## TaMoN (P4/nmm)
WC results
enthalpy of formation: -1.1 eV atom⁻¹

## TlInCd2F4Cl2 (I4mm), at 4 GPa
GW (G0W0 from HSE06) results
calculated band-gap energy: 4.0 eV

## ScB3N4 (P-43m)
r²SCAN results
enthalpy of formation: -0.7 eV atom⁻¹

## SnS2 (tin(IV) sulfide) (Ibam)
r²SCAN0 results
calculated E_g^dir: 4.012 eV
measured: SnS2 (CdI2 type (C6), P-3m1): smallest direct gap = 2.88 eV (direct transition, optical absorption)

## Cs4Na2Li2TeSe3 (Fmm2)
r²SCAN results
lowest zone-center optical phonon frequency (negative if imaginary): 37.01 1/cm

## Ta4ZnPd5 (Cmmm)
PBEsol results
remark: without LO-TO splitting
ω_max(Γ): 213 1/cm

## Au3Cu5 (Cmmm), at 12 GPa
r²SCAN results
lowest zone-center optical phonon frequency (negative if imaginary): 67.40 1/cm

## NbPt (P4/mmm)
r²SCAN results
Debye temperature (elastic): 377.4 K

## Ni2AuZn3 (P4/mmm), on the lattice of Ni2AuCu3
HISS results
calculated band-gap energy: 0.0 eV

## In3AlPAs3 (R3m), +3% uniaxial strain along [1-100]
r²SCAN results
remark: without LO-TO splitting
ω_max(Γ): 361 1/cm

## NaLiMgS2 (P3m1)
PBEsol results
remark: without LO-TO splitting
ω_max(Γ): 403 1/cm

## Pt3RhCu2Al6 (I4mm), +2% biaxial strain in the (001) plane
r²SCAN+D3(BJ) results
remark: doubtful
strain energy: 6.570 meV atom⁻¹

## CaMgO2 (calcium magnesium oxide) (Pmmn), +2.4% biaxial strain in the (001) plane
r²SCAN results
volume per atom: 12 Å³/atom

## PtNi2Si4 (R-3m), at 6 GPa
r²SCAN results
ΔV/V_0: -3.033 %

## BiInSb2Te6 (Imm2)
MS-B86bl results
density of states within about 0.2 eV of the Fermi energy: 0.457 states/eV per atom

## Mg4BeSe2Te3 (Imm2)
PBEsol results
enthalpy of formation: -0.8 eV atom⁻¹